First-principles data

alpha-dibismuth triselenide, Nb incorporated on the Bi sublattice / r2SCAN+rVV10 / shortest Nb–Se bond length, q = +2: 2.54 Å / Δr(Nb) from the lattice site, q = +2: 0.08 Å / shortest Nb–Se bond length, q = +1: 2.58 Å / Δr(Nb) from the lattice site, q = +1: 0.14 Å